DFT results

When neutral titanium on the strontium site in TiZrSr$_{2}$O$_{6}$ in I4/m, #87 (simulation box of 30 atoms) is calculated with HSEsol, the theoretical widest band gap in the vicinity of the Fermi level is 2.353 eV, the theoretical gap between the highest occupied and lowest unoccupied levels is 0.710 eV, the total magnetic moment per cell is 2 Bohr magnetons and the maximum local spin moment is 0.915 Bohr magnetons. We ran r²SCAN on RhCs$_{2}$F$_{4}$Cl$_{2}$(100) in I4/mmm, #139 (10.4 Å thick film) and found that its net magnetic moment μ is 0.11 Bohr magnetons per atom. We ran r²SCAN on bismuth-site arsenic in BiIn$_{2}$Pt$_{9}$ in P4/mmm, #123 (sublattice concentration 1/4) and found that its substitution energy is 0.14 eV. When cadmium-site manganese (site 2 of 3) in HgCd$_{3}$S$_{4}$ in Pm, #6 (sublattice concentration 1/12) is calculated with DFT-LDA, the total magnetic moment per cell is 5 Bohr magnetons and the maximum local spin moment is 4.611 Bohr magnetons.